First-principles data

r2SCAN meta-GGA predicts that RbBiSTe [R3m] has an E_f of -0.80 eV per atom.